DFT results

At the ωB97M-V/SMD//B3LYP-D4 level, the Si-C hydrolysis step in acidic wet etching of low-k OSG (modeled by the SiF3-CH3 cluster) with aqueous H3O⁺ (2 further explicit waters, etchant at 1 mol/L, associative path) (remark: this method missed its lab check; probably too high, as the hydronium must stay beside the bond) shows a ΔG‡(25 °C, largest rise from reactants or any earlier minimum) of 186.5 kJ/mol, a log10 of the Eyring rate constant per bond (s⁻¹) at 25 °C and 1 M etchant of -19.9 and a log10 of the bimolecular Eyring rate constant per bond (L mol⁻¹ s⁻¹, 25 °C, dilute limit) of -19.9.
According to PBE0-D3(BJ)/SMD//B3LYP-D4, the aqueous cleavage of the B-O bond of [B(OH)3-OSiH3]⁻ (a cluster model of borosilicate glass) by H3PO4 (3 further explicit waters, etchant at 1 mol/L, dissociative path) (remark: this method missed its lab check) has a ΔG‡(25 °C, largest rise from reactants or any earlier minimum) of 43.2 kJ/mol and a log10 of the Eyring rate constant per bond (s⁻¹) at 25 °C and 1 M etchant of 5.2.
According to r2SCAN-D4/SMD//B3LYP-D4, the aqueous cleavage of the Si-N bond of Si(NHSiH3)(OSiH3)(OH)-NHSiH3 (a cluster model of silicon oxynitride) by water (helped by H3PO4) (3 further explicit waters, etchant at 1 mol/L, associative path) (remark: this method missed its lab check; ωB97M-V's Si-N barriers are far below those from measured etch rates) has a ΔG‡(25 °C, largest rise from reactants or any earlier minimum) of 47.9 kJ/mol and a log10 of the Eyring rate constant per bond (s⁻¹) at 25 °C and 1 M etchant of 4.4.
According to r2SCAN-D4/SMD//B3LYP-D4, the Si–N bond-breaking reaction between HCl and Si(NHSiH3)2F-NHSiH3 (silicon nitride in the cluster approximation) under aqueous conditions (3 further explicit waters, etchant at 1 mol/L, its parts already together, an alternative to the lowest path found, associative path) (remark: this method missed its lab check; ωB97M-V's Si-N barriers are far below those from measured etch rates) has a ΔG‡(25 °C, largest rise from reactants or any earlier minimum) of 54.8 kJ/mol.
According to r2SCAN-D4/SMD//B3LYP-D4, the reaction of the silicon oxynitride model cluster Si(OSiH3)2(NH2)-OSiH3 with aqueous F⁻ to break the Si–O bond (3 further explicit waters, etchant at 1 mol/L, associative path) (remark: this method missed its lab check) has a ΔG‡(25 °C, largest rise from reactants or any earlier minimum) of 64.3 kJ/mol and a log10 of the Eyring rate constant per bond (s⁻¹) at 25 °C and 1 M etchant of 1.5.
According to PBE0-D3(BJ)/SMD//B3LYP-D4, Si–O bond scission in aqueous Si(OH)F2-OSiH3, a molecular model of SiO2, by H2O with the aid of HF (3 further explicit waters, etchant at 1 mol/L, associative path) (remark: this method missed its lab check) has a ΔG‡(25 °C, largest rise from reactants or any earlier minimum) of 53.4 kJ/mol and a log10 of the Eyring rate constant per bond (s⁻¹) at 25 °C and 1 M etchant of 3.4.
According to PBE0-D3(BJ)/SMD//B3LYP-D4, the aqueous cleavage of the Si-N bond of Si(OH)-NH at a corner of the cage Si4(NH)6, whose other corners bear H (a cluster model of silicon nitride) by water (helped by H3PO4) (3 further explicit waters, etchant at 1 mol/L, associative path) (remark: this method missed its lab check; ωB97M-V's Si-N barriers are far below those from measured etch rates) has a ΔG‡(25 °C, largest rise from reactants or any earlier minimum) of 54.2 kJ/mol and a log10 of the Eyring rate constant per bond (s⁻¹) at 25 °C and 1 M etchant of 3.3.
According to r2SCAN-D4/SMD//B3LYP-D4, Ge–H bond oxidation in Ge(OH)3-H by aqueous H2O2 (3 further explicit waters, etchant at 1 mol/L, multistep oxidation) (remark: this method missed its lab check; ωB97M-V's barriers for Ge and SiGe are far above those from measured etch rates) has a ΔG‡(25 °C, largest rise from reactants or any earlier minimum) of 91.9 kJ/mol and a log10 of the Eyring rate constant per bond (s⁻¹) at 25 °C and 1 M etchant of -3.3.